Simulation summary

compound	space group	system	theory	net magnetic moment of the simulation cell (spin only) [Bohr magnetons]	highest spin moment of any atom [Bohr magnetons]
I	Cmcm	Se substituting for I (site 2 of 2), 1 in 32	MN15	1	0.472
wurtz-stannite Cu2ZnSiS4	-	As substitutional on S (site 1 of 3), site fraction 1/16	DFT (r2SCAN)	0.991	0.179